First-principles data

crystal; space group; theory; result
RbSbTeO6; #149; r²SCAN; volume 16.9 Å3/atom
Ba4AgTi3O12; #229; r²SCAN; volume 13.1 Å3/atom
Zr6FePd2; #189; r²SCAN; ρλ along the worst axis 30.7 ×10⁻¹⁶ Ω m²
K2CeInCl8; #10; r2SCAN+U; "spacing between the uppermost valence band and the next one of like spin 1.70 eV; energy offset to the valence-band maximum of the other spin channel 1.70 eV"